SrCu4P3 (P4/mmm) | PET-OMat-S (machine-learned potential) | C44: 48.67 GPa | Poisson's ratio (Hill): 0.292 | longitudinal wave speed cL in a polycrystal: 5.185 km/s | S-wave velocity of the polycrystalline material: 2.808 km/s | Debye temperature ΘD from the average sound velocity: 374.1 K
Ba3La6CoIr2 (P-31m) | MACE-MPA-0 (machine-learned potential) | C44: 8.57 GPa | Poisson's ratio (Hill): 0.307 | longitudinal wave speed cL in a polycrystal: 2.523 km/s | S-wave velocity of the polycrystalline material: 1.331 km/s | Debye temperature ΘD from the average sound velocity: 130.5 K